Simulation summary

compound & space group & system & functional & result \\
\hline
Mo2RhNi & I4/mmm & - & HISS+SOC & density of states within about 0.2 eV of the Fermi level 0.478 states/eV per atom; mean Fermi velocity 5.601 10⁵ m/s \\
AlNb4 & C2/m, no. 12 & - & PBEsol & density of states within about 0.2 eV of the Fermi level 1.013 states/eV per atom; shear modulus (Hill average) 48.51 GPa; Young's modulus (Hill average) 132.6 GPa; Poisson's ratio (Hill average) 0.367; longitudinal speed of sound in a polycrystal 5.477 km/s; transverse speed of sound in a polycrystal 2.510 km/s \\
ordered PtGeTe0.5S0.5 & P2_1, no. 4 & - & r2SCAN+SOC & mean electron mass 0.38 m_e \\
Cs2SnHgI6 & R-3, no. 148 & - & LDA & energy of formation -1.20 eV/atom \\
CuNiSb & P4/nmm, no. 129 & - & PBEsol & volume 15.0 Å³/atom \\
ZrS2 & R-3m, no. 166 & at 2 GPa & rev-vdW-DF2 & volume 21.9 Å³/atom \\
Sc2BAlN4 & P3m1, no. 156 & - & SevenNet-l3i5 (machine-learned potential) & volume 11.5 Å³/atom \\
BaSrAgBi & F-43m, no. 216 & +1.5% biaxial strain in the (111) plane & HISS & volume 36.0 Å³/atom \\